DFT results

InB3N4 (Pm, no. 6)
functional: PET-MAD-S 1.6 (machine-learned potential)
shear modulus (VRH average): 117.2 GPa
Hill Young's modulus E_H: 300.3 GPa
VRH Poisson's ratio: 0.281
longitudinal sound velocity v_l (polycrystalline): 8.887 km s⁻¹
transverse elastic wave velocity in the polycrystal: 4.907 km s⁻¹
Debye temperature from elastic wave velocities: 792.6 K

Ta2Nb2Pt (Cm, no. 8)
functional: PET-OMat-S (machine-learned potential)
shear modulus (VRH average): 63.03 GPa
Hill Young's modulus E_H: 170.9 GPa
frequency of the highest optical mode at Γ in the computed cell: 224.9 cm^-1
enthalpy of mixing ΔH_mix from the I4/m end members Ta4Pt and Nb4Pt: -1.539 meV atom⁻¹
VRH Poisson's ratio: 0.355
longitudinal sound velocity v_l (polycrystalline): 4.488 km s⁻¹

ScZrRuCo (P4mm, no. 99)
functional: PET-OMat-S (machine-learned potential)
shear modulus (VRH average): 65.01 GPa
Hill Young's modulus E_H: 168.7 GPa
elastic tensor component C11: 264.1 GPa
elastic tensor component C12: 85.70 GPa
elastic tensor component C13: 75.38 GPa
elastic tensor component C33: 248.7 GPa

alpha-PbO2-type CaCl2
functional: PET-OMAD-S (machine-learned potential)
shear modulus (VRH average): 10.06 GPa
Hill Young's modulus E_H: 27.15 GPa
total-energy difference E − E_Pnnm: -0.440 meV atom⁻¹
VRH Poisson's ratio: 0.350
longitudinal sound velocity v_l (polycrystalline): 4.376 km s⁻¹
transverse elastic wave velocity in the polycrystal: 2.102 km s⁻¹

CaZnSi (C2/m, no. 12)
functional: PET-MAD-S 1.6 (machine-learned potential)
shear modulus (VRH average): 43.48 GPa
Hill Young's modulus E_H: 106.2 GPa
VRH Poisson's ratio: 0.221
longitudinal sound velocity v_l (polycrystalline): 5.683 km s⁻¹
transverse elastic wave velocity in the polycrystal: 3.403 km s⁻¹
Debye temperature from elastic wave velocities: 415.2 K

Zr2Ti3VO2 (Imm2)
functional: PET-OMat-S (machine-learned potential)
shear modulus (VRH average): 52.20 GPa
Hill Young's modulus E_H: 138.4 GPa
frequency of the highest optical mode at Γ in the computed cell: 480.8 cm^-1
enthalpy of mixing ΔH_mix from the Cmmm end members ZrTi2O and ZrV2O: -8.893 meV atom⁻¹
VRH Poisson's ratio: 0.326
longitudinal sound velocity v_l (polycrystalline): 5.968 km s⁻¹

ordered In0.25Al0.75Sb0.5As0.5 (Amm2, no. 38)
functional: SevenNet-0 (machine-learned potential)
shear modulus (VRH average): 20.28 GPa
Hill Young's modulus E_H: 54.01 GPa
VRH Poisson's ratio: 0.331
estimated Vickers hardness (empirical correlation): 3.063 GPa
longitudinal sound velocity v_l (polycrystalline): 4.299 km s⁻¹
transverse elastic wave velocity in the polycrystal: 2.159 km s⁻¹

SbAs3O4F4 (P1)
functional: SevenNet-l3i5+D3(BJ) (machine-learned potential)
shear modulus (VRH average): 8.49 GPa
Hill Young's modulus E_H: 20.83 GPa
frequency of the highest optical mode at Γ in the computed cell: 768.6 cm^-1
enthalpy of mixing ΔH_mix from the P21 end members AsOF and SbOF: 6.887 meV atom⁻¹
VRH Poisson's ratio: 0.227

Na2CdZrO4 (I-4, no. 82)
functional: MACE-MPA-0 (machine-learned potential)
shear modulus (VRH average): 17.00 GPa
Hill Young's modulus E_H: 45.88 GPa
elastic tensor component C11: 61.33 GPa
elastic tensor component C12: 39.42 GPa
elastic tensor component C13: 48.87 GPa
elastic tensor component C33: 65.62 GPa

Cs2WO4 (I-42m, no. 121)
functional: PBEsol
shear modulus (VRH average): 1.75 GPa
Hill Young's modulus E_H: 5.06 GPa
elastic tensor component C11: 22.39 GPa
elastic tensor component C12: 15.37 GPa
elastic tensor component C13: 13.18 GPa

La2Pd2GaAs (P-6m2, no. 187)
functional: PET-OMAD-S (machine-learned potential)
shear modulus (VRH average): 13.91 GPa
Hill Young's modulus E_H: 39.47 GPa
elastic tensor component C11: 131.2 GPa
elastic tensor component C12: 107.6 GPa
elastic tensor component C13: 62.33 GPa
elastic tensor component C33: 75.36 GPa

NaSr2AcTeSe3 (Pm, no. 6)
functional: MACE-MPA-0 (machine-learned potential)
shear modulus (VRH average): 22.76 GPa
Hill Young's modulus E_H: 56.46 GPa
frequency of the highest optical mode at Γ in the computed cell: 166.5 cm^-1
enthalpy of mixing ΔH_mix from the P2/m end members NaSr2AcTe4 and NaSr2AcSe4: 4.195 meV atom⁻¹
VRH Poisson's ratio: 0.240
longitudinal sound velocity v_l (polycrystalline): 3.630 km s⁻¹

Sc3InO (Pm-3m, no. 221)
functional: MACE-MPA-0 (machine-learned potential)
shear modulus (VRH average): 60.65 GPa
Hill Young's modulus E_H: 149.4 GPa
elastic tensor component C11: 153.5 GPa
elastic tensor component C12: 62.60 GPa
elastic tensor component C44: 73.56 GPa
VRH Poisson's ratio: 0.232

K2CaGeO4 (I-4)
functional: SevenNet-l3i5 (machine-learned potential)
shear modulus (VRH average): 14.61 GPa
Hill Young's modulus E_H: 39.31 GPa
elastic tensor component C11: 85.22 GPa
elastic tensor component C12: 27.80 GPa
elastic tensor component C13: 39.22 GPa
elastic tensor component C33: 37.90 GPa

Mo2RhCu (P4/mmm, no. 123)
functional: PET-OMAD-S (machine-learned potential)
shear modulus (VRH average): 83.76 GPa
Hill Young's modulus E_H: 225.0 GPa
elastic tensor component C11: 283.9 GPa
elastic tensor component C12: 218.1 GPa
elastic tensor component C13: 205.1 GPa
elastic tensor component C33: 328.2 GPa

CdZn2Se2Te (Cmc21, no. 36)
functional: Stillinger-Weber (force field)
shear modulus (VRH average): 29.59 GPa
Hill Young's modulus E_H: 76.66 GPa
VRH Poisson's ratio: 0.295
longitudinal sound velocity v_l (polycrystalline): 4.270 km s⁻¹
transverse elastic wave velocity in the polycrystal: 2.301 km s⁻¹
Debye temperature from elastic wave velocities: 257.6 K

FeNiPt8 (P2/m, no. 10)
functional: PET-OMat-S (machine-learned potential)
shear modulus (VRH average): 66.05 GPa
Hill Young's modulus E_H: 179.3 GPa
frequency of the highest optical mode at Γ in the computed cell: 263.7 cm^-1
enthalpy of mixing ΔH_mix from the R-3m end members FePt4 and NiPt4: -16.16 meV atom⁻¹
VRH Poisson's ratio: 0.358
longitudinal sound velocity v_l (polycrystalline): 3.995 km s⁻¹

CaBi2O6 (P-31m, no. 162)
functional: PET-OMAD-S (machine-learned potential)
shear modulus (VRH average): 38.23 GPa
Hill Young's modulus E_H: 99.35 GPa
elastic tensor component C11: 179.7 GPa
elastic tensor component C12: 94.25 GPa
elastic tensor component C13: 49.79 GPa
elastic tensor component C33: 81.25 GPa

BiSO3F (P21/m, no. 11)
functional: SevenNet-l3i5 (machine-learned potential)
shear modulus (VRH average): 14.55 GPa
Hill Young's modulus E_H: 39.52 GPa
VRH Poisson's ratio: 0.358
longitudinal sound velocity v_l (polycrystalline): 3.735 km s⁻¹
transverse elastic wave velocity in the polycrystal: 1.754 km s⁻¹
Debye temperature from elastic wave velocities: 224.2 K

Cs2BrClF4 (P2/m, no. 10)
functional: PET-MAD-S 1.6 (machine-learned potential)
shear modulus (VRH average): 6.56 GPa
Hill Young's modulus E_H: 16.95 GPa
frequency of the highest optical mode at Γ in the computed cell: 465.6 cm^-1
enthalpy of mixing ΔH_mix from the Pnnm end members CsClF2 and CsBrF2: 1.590 meV atom⁻¹
VRH Poisson's ratio: 0.292
longitudinal sound velocity v_l (polycrystalline): 2.532 km s⁻¹

ordered Ba0.5Sr0.5F2 (P4/nmm, no. 129), 2 + 2 superlattice
functional: PBEsol
shear modulus (VRH average): 29.31 GPa
Hill Young's modulus E_H: 76.79 GPa
VRH Poisson's ratio: 0.310
longitudinal sound velocity v_l (polycrystalline): 4.739 km s⁻¹
transverse elastic wave velocity in the polycrystal: 2.486 km s⁻¹
Debye temperature from elastic wave velocities: 318.5 K

V8Rh (I4/mmm, no. 139)
functional: PET-OMat-S (machine-learned potential)
shear modulus (VRH average): 53.84 GPa
Hill Young's modulus E_H: 147.5 GPa
elastic tensor component C11: 291.0 GPa
elastic tensor component C12: 133.4 GPa
elastic tensor component C13: 141.9 GPa
elastic tensor component C33: 277.1 GPa

ScPt2In (P4/mmm, no. 123)
functional: PET-MAD-S 1.6 (machine-learned potential)
shear modulus (VRH average): 32.43 GPa
Hill Young's modulus E_H: 90.04 GPa
elastic tensor component C11: 153.4 GPa
elastic tensor component C12: 137.9 GPa
elastic tensor component C13: 114.4 GPa
elastic tensor component C33: 167.7 GPa

HfZr2TaN4 (P3m1, no. 156)
functional: PET-OMat-S (machine-learned potential)
shear modulus (VRH average): 146.0 GPa
Hill Young's modulus E_H: 369.5 GPa
elastic tensor component C11: 484.2 GPa
elastic tensor component C12: 150.3 GPa
elastic tensor component C13: 148.5 GPa
elastic tensor component C33: 497.7 GPa

WMoC (P-3m1, no. 164)
functional: PET-MAD-S 1.6 (machine-learned potential)
shear modulus (VRH average): 120.0 GPa
Hill Young's modulus E_H: 315.6 GPa
elastic tensor component C11: 452.7 GPa
elastic tensor component C12: 188.7 GPa
elastic tensor component C13: 205.4 GPa
elastic tensor component C33: 457.7 GPa

CrAl4 (Im-3m, no. 229)
functional: PBEsol
shear modulus (VRH average): 69.31 GPa
Hill Young's modulus E_H: 166.7 GPa
elastic tensor component C11: 201.7 GPa
elastic tensor component C12: 39.42 GPa
elastic tensor component C44: 62.37 GPa
frequency of the highest optical mode at Γ in the computed cell: 423.4 cm^-1

Mg3BN3 (P63/m, no. 176)
functional: PET-OMAD-S (machine-learned potential)
shear modulus (VRH average): 87.73 GPa
Hill Young's modulus E_H: 217.0 GPa
elastic tensor component C11: 273.4 GPa
elastic tensor component C12: 61.83 GPa
elastic tensor component C13: 94.47 GPa
elastic tensor component C33: 193.1 GPa

AuInS2 (R-3m, no. 166)
functional: MACE-MPA-0 (machine-learned potential)
shear modulus (VRH average): 16.74 GPa
Hill Young's modulus E_H: 46.14 GPa
elastic tensor component C11: 69.42 GPa
elastic tensor component C12: 40.07 GPa
elastic tensor component C13: 51.73 GPa
elastic tensor component C33: 215.2 GPa

ordered Rb2Sn1.5Ge0.5SbBi (Cm, no. 8)
functional: r2SCAN
shear modulus (VRH average): 13.70 GPa
Hill Young's modulus E_H: 34.31 GPa
frequency of the highest optical mode at Γ in the computed cell: 189.2 cm^-1
enthalpy of mixing ΔH_mix from the P3m1 end members Rb2Sn2SbBi and Rb2Ge2SbBi: 9.557 meV atom⁻¹
VRH Poisson's ratio: 0.252
longitudinal sound velocity v_l (polycrystalline): 2.850 km s⁻¹

YSc3Hf4Ag4 (Cm, no. 8)
functional: PET-MAD-S 1.6 (machine-learned potential)
shear modulus (VRH average): 29.64 GPa
Hill Young's modulus E_H: 79.01 GPa
frequency of the highest optical mode at Γ in the computed cell: 218.8 cm^-1
enthalpy of mixing ΔH_mix from the Cmcm end members ScHfAg and YHfAg: 8.015 meV atom⁻¹
VRH Poisson's ratio: 0.333
longitudinal sound velocity v_l (polycrystalline): 3.650 km s⁻¹

AgIn2S3I (Cm, no. 8)
functional: MACE-MPA-0+D3(BJ) (machine-learned potential)
shear modulus (VRH average): 11.69 GPa
Hill Young's modulus E_H: 31.18 GPa
VRH Poisson's ratio: 0.334
longitudinal sound velocity v_l (polycrystalline): 3.116 km s⁻¹
transverse elastic wave velocity in the polycrystal: 1.556 km s⁻¹
Debye temperature from elastic wave velocities: 172.1 K

InGeBiS (P3m1, no. 156)
functional: rev-vdW-DF2
shear modulus (VRH average): 16.60 GPa
Hill Young's modulus E_H: 42.22 GPa
elastic tensor component C11: 73.05 GPa
elastic tensor component C12: 21.30 GPa
elastic tensor component C13: 20.32 GPa